Q: What does rev-vdW-DF2 give for monoclinic Pd5Cu3 in C2/m?
A: The calculated band gap is 0.00 eV.

Task: estimate the r2SCAN+rVV10 result for tetragonal NbW2CrN2 in P4mm.
Answer: calculated band gap 0.00 eV

Task: estimate the v2-sregTM result for monoclinic sulfuric anhydride in P21/c.
Answer: calculated band gap 5.71 eV

Task: estimate the optB88-vdW result for orthorhombic RuOCl2 in Immm.
Answer: calculated band gap 0.00 eV

Task: estimate the AM05 result for GeSiO4 in Cm (Cm order with 50% unlike pairs).
Answer: calculated band gap 4.45 eV

Q: What does HSE06 give for tetragonal AgCuBi in I4/mmm (ε_[100] = -2.4%, uniaxial)?
A: The calculated band gap is 0.00 eV.

Q: What does LDA give for tetragonal Mg2ZnO3 in I4/mmm (under biaxial strain of +1% in the (100) plane, other dimensions fixed)?
A: The calculated band gap is 2.15 eV.

Task: estimate the r2SCAN result for In5Ga3N8 in C2/m.
Answer: calculated band gap 0.67 eV

Task: estimate the PBEsol result for orthorhombic AgPSe in Pnma (+1.6% isotropic strain within the (001) plane).
Answer: calculated band gap 0.00 eV

Task: estimate the HSE06 result for anosovite-type tritantalum pentanitride (ε_[001] = +1.5%, uniaxial).
Answer: calculated band gap 2.18 eV

Q: What does LDA give for triclinic C6H6GaIO2 in P-1?
A: The calculated band gap is 3.17 eV.

Task: estimate the HSE06+D3(BJ) result for monoclinic TiSeTe in P21/m.
Answer: calculated band gap 0.00 eV